First-principles data

At the PBEsol on rescaled r2SCAN geometries level, cleavage fracture on a (111) plane decorated with Zr_Ir substitutional defects in Ir (iridium) (Fm-3m) (3.91 Zr per nm² or 1 per 4 primitive cells of the plane, neutral cell, cut between atomic planes 2.22 Å apart) (remark: the same calculation in r2SCAN missed its lab check) shows a change in relaxed work of separation per Zr atom (bulk-to-surface segregation energy, negative if embrittling) of -0.37 eV and a relative change in relaxed cleavage energy compared with the pristine crystal of -4.3 %.